According to HSE06 hybrid DFT, the Cr2O8ScY(100) surface (I-4m2) (3.5 Å thick layer) has a valence band maximum below the vacuum level of 6.3 eV.
At the r²SCAN+D4 level, the AlCaF6(001) surface (Fm-3m) (12.1 Å thick layer) (remark: doubtful: it includes the strain energy of another functional's geometry) shows a surface formation energy of 0.4 J/m².
At the GGA-PBEsol level, the alpha″-Fe8N(101) surface (12.4 Å thick layer) shows a work function of 5.0 eV.
According to MACE-MPA-0+D3(BJ) (machine-learned potential), BiO4Sc (P2/c) has a formation enthalpy of -2.2 eV per atom.
At the WC level, LaPdPt3Al3 (P2/m) shows an average DOS within approximately ±0.4 eV of the Fermi level of 0.382 states/eV per atom.
According to r²SCAN+rVV10, neutral antisite selenium on the gallium sublattice (SeGa) in Ga2Se3 (I41md) (40-atom host supercell) has a net spin magnetization integrated over the cell of 1 μB and a largest local magnetic moment (spin contribution) of 0.333 μB.
According to GGA-PBEsol, La2NbO8Ta (Cm) has a volume of 13 Å3/atom.
According to DFT-LDA, neutral antisite zinc on the tungsten sublattice (ZnW) in WZn6 (Fm-3m) (28-atom host supercell) (remark: doubtful) has an average DOS within approximately ±0.4 eV of the Fermi level of 0.373 states/eV per atom.